Simulation summary

| Formula | Case | Method | Remark | E_surf (mean of both faces) [J m⁻²] | ΔE vs. bulk monoclinic (P21/c) [meV per cation] | Excess energy over the most stable geometry identified for the same slab [meV per cation] | Vacuum-level difference ΔE_vac between the two sides (absolute value) [eV] |
|---|---|---|---|---|---|---|---|
| a free-standing (010) film of 5 cation layers cut from antipolar orthorhombic (Pbca) Hf0.5Zr0.5O2 | indexed on a 10.0 × 5.2 × 5.1 Å cell, Hf and Zr in alternate planes, bare | r2SCAN+rVV10 | not checked against measurements; it may have no barrier to the lower form; only metastable | 2.08 | 681.8 | 53 | 0.88 |